Computed values

TASK predicts that monoclinic Rb₂MgThSe₄ in P2/m has a me* of 1.21 m_e.
PBEsol gives tetragonal Sc₂ZrGaC in P4/mmm an elastic constant C33 of 312.9 GPa, an elastic constant C44 of 80.24 GPa, a Drude ħω_p (rms average over x, y and z) of 3.149 eV, a Drude ħω_p (ab-plane component) of 2.867 eV, a bare c-axis plasma frequency ωp,c of 3.647 eV and a ⟨ρλ⟩ (orientational average) of 20.57 10⁻¹⁶ Ω m².
r2SCAN gives monoclinic BaGa₂O₄ in P2₁ a computed smallest direct gap of 3.873 eV.
HSE06 gives CdSb2PbO6 in R3 a lowest q = 0 optical phonon frequency ν_opt (minus sign if imaginary) of 50.82 1/cm.
PBEsol predicts that orthorhombic Ba₂Ir₂CuRhB₄ in C222 has a θD^el of 316.6 K.
DD-RSH-CAM+SOC predicts that monoclinic AlSbO₄ in P2/c (using the AlVO₄ cell parameters) has a computed smallest direct gap of 7.186 eV.
optB88-vdW gives monoclinic SrCa₂Cd₃Se₆ in C2 (remark: doubtful: it includes the strain energy of another functional's geometry) a formation energy of -1.3 eV/atom.
OFR2 gives tetragonal Ni₂PdIn in P4/mmm a computed band gap of 0.0 eV.
r2SCAN gives Ni3ZnC in Pm-3m (-0.8% biaxial strain in the (001) plane) (remark: without LO-TO splitting) a maximum zone-center phonon frequency (no LO-TO splitting) of 632 1/cm.
PBEsol gives tetragonal ordered AlP₀.₇₅Sb₀.₂₅ in I4̄2m an atomic volume of 22 Å³/atom.
HSE06 predicts that cubic CrGa in P2₁3 (remark: not the ground state; doubtful) has an electronic DOS in a window of about ±0.2 eV centered on the Fermi energy of 0.544 states/eV per atom.
PBEsol+DMFT gives orthorhombic MnGa in Cmcm (shear strain of +3.6% between the [100] and [010] directions) a maximum long-time d-shell magnetic moment in the paramagnetic phase of 3.133 μ_B and a largest instantaneous d-electron local moment of 3.382 μ_B.